First-principles data

compound & space group & case & functional & E_vac − E_CBM [eV] \\
\hline
(010)-oriented orthorhombic CdHg3ZnSe5 surface & Imm2 & 8.5 Å film & PBEsol & 4.60 \\